First-principles data

With r2SCAN, we obtain for tetragonal Hf4PtPd [No. 123] (+2.4% [001] uniaxial strain) a mean transverse strain of -0.853 %.

With r2SCAN, we obtain for tetragonal Cu2CdSnTe4 [No. 121] (-0.8% [001] uniaxial strain) a mean transverse strain of 0.311 %.

Calculations on trigonal CaLaPd2As2 [No. 164] (+2.4% [11-20] uniaxial strain) with r2SCAN yield a mean transverse strain of -0.848 %.

With r2SCAN, we obtain for ω-Nb [P6/mmm] (+1.5% uniaxial strain along [1-100]) a mean transverse strain of -0.452 %.

Calculations on chalcopyrite ZnSnP2 (-3% [110] uniaxial strain) with r2SCAN yield a mean transverse strain of 0.708 %.

With rev-vdW-DF2, we obtain for 3R-MoS2 [R3m] (-1.5% uniaxial strain along [11-20]) a mean transverse strain of 0.358 %.

With HSE06, we obtain for BaAgP [P-6m2] (-4.5% uniaxial strain along [0001]) a mean transverse strain of 0.679 %.

Calculations on 1T-TaS2 [No. 164] (+1.2% [11-20] uniaxial strain) with r²SCAN+D3(BJ) yield a mean transverse strain of -0.248 %.

With HSE06+D3, we obtain for rhombohedral WS2 (-1.6% [1-100] uniaxial strain) a mean transverse strain of 0.339 %.

With r2SCAN, we obtain for MgHgGe2As4 [I-4] (+1.2% uniaxial strain along [001]) a mean transverse strain of -0.413 %.

Calculations on 1T-NbTe2 [P-3m1] (+1.5% uniaxial strain along [11-20]) with r²SCAN+D3(BJ) yield a mean transverse strain of -0.389 %.

With r2SCAN, we obtain for rhombohedral TaW2B6 [No. 166] (-1.5% [11-20] uniaxial strain) a mean transverse strain of 0.417 %.

With r2SCAN, we obtain for tetragonal GeSi2 [No. 119] (-2.4% [001] uniaxial strain) a mean transverse strain of 0.671 %.

Calculations on trigonal SrLaAu2P2 [No. 164] (-2.4% [11-20] uniaxial strain) with r2SCAN yield a mean transverse strain of 0.764 %.

With HSE06, we obtain for trigonal CsKNaSb [No. 164] (-1.5% [11-20] uniaxial strain) a mean transverse strain of 0.514 %.

Calculations on trigonal CdZn3S3Te [No. 156] (-1.5% [1-100] uniaxial strain) with HSE06 yield a mean transverse strain of 0.447 %.

Calculations on SrPdSb [P-6m2] (+3% uniaxial strain along [1-100]) with r2SCAN yield a mean transverse strain of -0.965 %.

Calculations on Pd4PtAg4 [I4/mmm] (+1% uniaxial strain along [001]) with r2SCAN yield a mean transverse strain of -0.428 %.

Calculations on rhombohedral ScAlN2 [No. 160] (+3% [0001] uniaxial strain) with PBEsol yield a mean transverse strain of -0.693 %.

With r2SCAN, we obtain for hexagonal ZnTe [No. 181] (-1.6% [1-100] uniaxial strain) a mean transverse strain of 0.423 %.

With r2SCAN, we obtain for AlB2-type ZrB2 [No. 191] (-0.8% [1-100] uniaxial strain) a mean transverse strain of 0.119 %.

Calculations on rhombohedral Mg2HgZn2Se5 [No. 160] (+2% [11-20] uniaxial strain) with HSE06 yield a mean transverse strain of -0.641 %.

With r2SCAN, we obtain for tetragonal Fe5Ni [No. 123] (+1.5% [001] uniaxial strain) (remark: not the ground state) a mean transverse strain of -0.460 %.

With r2SCAN, we obtain for tetragonal RuAl2 [No. 139] (-1.5% [110] uniaxial strain) a mean transverse strain of 0.361 %.